With DFT (PBEsol), we obtain for ordered Al<sub>0.6</sub>Ga<sub>0.4</sub>As (R3m) a harmonic average of the effective mass of holes over crystal directions of 0.155 m_e.
With DFT (r2SCAN), we obtain for MnHfH6 (R-3m) a mass per unit volume of 7.586 g/cc, an avg. NN distance r<sub>NN</sub> of 1.659 Å, a unit-cell edge length a of 4.021 Å, a lattice constant c of 11.23 Å and an average distance from the H site to its 2 nearest neighbors of 1.708 Å.
With DFT (PBEsol), we obtain for PbCdSe<sub>2</sub> (P-4m2) a volume of 32.9 A^3/atom.
With hybrid DFT (HSE06), we obtain for SrZrCu<sub>2</sub> (P4/mmm) a heat of formation of 0.05 eV/atom.